Computed values

Task: estimate the r²SCAN-D4/SMD//B3LYP-D4 with no outer waters and a literature proton hydration energy result for the aqueous equilibrium [TiO(C2H5NO2)(H2O)4]²⁺ ⇌ [Ti(C2H5NO2)(OH)3(H2O)2]⁺ + H⁺ (ligand, in any protonation state: glycinate) (remark: the same calculation in ωB97M-V/SMD missed its lab check; the method's mean absolute error on like measurements is 4.0 log units).
Answer: dissociation constant (pKa, 25 °C) -5.1